Simulation summary

(010) Cu2ZnSiSeS3 surface (space group No. 8), outermost layer CuS, subsurface ZnSiSeS, from the bulk band edges by hybrid DFT (HSE06) => ionization energy 6.19 eV
ZnSiN2 (space group I-42d), (102) surface, ending in N over Zn2Si2N2, from the bulk band edges by DFT (r2SCAN) => ionization energy 6.59 eV
(021) K3Zr(SO4)F5·H2O surface (space group No. 14), outermost layer H (out of K2FH), subsurface O (out of OF), K, H, F (out of OF), OF, KOF, OF, K2F (out of K2FH) and S, from the bulk band edges by DFT (r2SCAN) => ionization energy 6.83 eV
(0001) KNbS2 surface (space group No. 194), outermost layer a half layer of K, subsurface S, from the bulk band edges by DFT (r2SCAN) => ionization energy 1.95 eV
(10-12) MgBe2N2 surface (space group No. 164), outermost layer N, subsurface Be, from the bulk band edges by hybrid DFT (HSE06) => ionization energy 5.53 eV
(001) BiN2F3 surface (space group No. 11), outermost layer N, subsurface N, from the bulk band edges by r2SCAN+rVV10 => ionization energy 7.88 eV
(110) Na4UO5 surface (space group No. 87), outermost layer Na, subsurface O, from the bulk band edges by hybrid DFT (HSE06) => ionization energy 5.35 eV
SmBr3 (space group Cmcm), (010) surface, ending in Br over 2 Br, from the bulk band edges by hybrid DFT (HSE06) (remark: 4f levels left out) => ionization energy 7.48 eV
(001) Mg3MoN3 surface (space group No. 63), outermost layer Mg3MoN3, subsurface Mg3MoN3, from the bulk band edges by hybrid DFT (HSE06) => ionization energy 3.74 eV
PbBiO(AsO4) (space group No. 12), (11-1) surface, outermost layer Pb, subsurface O, from the bulk band edges by hybrid DFT (HSE06) => ionization energy 6.38 eV
(110) half-Heusler TbNiSb surface, outermost layer TbNiSb, subsurface TbNiSb, from the bulk band edges by DFT (r2SCAN) (remark: 4f levels left out) => ionization energy 3.73 eV
Hg2ZnS3 (space group Cmc21), (100) surface, ending in HgS over ZnS, from the bulk band edges by DFT (r2SCAN) => ionization energy 5.88 eV
(001) La6OsI10 surface (space group No. 2), outermost layer I, subsurface I and I, from the bulk band edges by hybrid DFT (HSE06) => ionization energy 4.27 eV
(11-1) LuYO3 surface (space group No. 5), outermost layer LuO3, subsurface Lu2YO3, from the bulk band edges by DFT (r2SCAN) => ionization energy 5.24 eV
Sr3SbP (space group Pnma), (010) surface, ending in half a plane of SrSb over Sr, from the bulk band edges by r2SCAN+rVV10 => ionization energy 3.78 eV
(001) LaYSe3 surface (space group No. 62), outermost layer Y, subsurface Se, from the bulk band edges by r2SCAN+rVV10 => ionization energy 4.83 eV
C16H12CdCl2N4O2 (space group C2/c), (100) surface, ending in H over H and C, from the bulk band edges by hybrid DFT (HSE06) => ionization energy 6.38 eV
(001) BiMgO3 surface (space group No. 14), outermost layer MgO, subsurface MgO, from the bulk band edges by hybrid DFT (HSE06) => ionization energy 6.61 eV
(100) Ba3Zr2MoO9 surface (space group No. 12), outermost layer a half layer of O, subsurface BaZrO, from the bulk band edges by hybrid DFT (HSE06) => ionization energy 4.82 eV
(103) kesterite Cu2BeSnSe4 surface, outermost layer Sn, subsurface Se, from the bulk band edges by hybrid DFT (HSE06) => ionization energy 5.53 eV
Ba2CuTeO6 (space group P-1), (010) surface, ending in Ba over O, from the bulk band edges by DFT (r2SCAN) => ionization energy 4.11 eV
(100) BaMgBiF surface (space group No. 129), outermost layer BaMgBiF, subsurface BaMgBiF, from the bulk band edges by r2SCAN+rVV10 => ionization energy 3.63 eV
(100) RbCrO3Cl surface (space group No. 14), outermost layer O, subsurface Rb, from the bulk band edges by DFT (r2SCAN) => ionization energy 7.71 eV
(100) Hg3ZrS2Cl6 surface (space group No. 14), outermost layer Cl, subsurface Cl and Zr, from the bulk band edges by r2SCAN+rVV10 => ionization energy 8.34 eV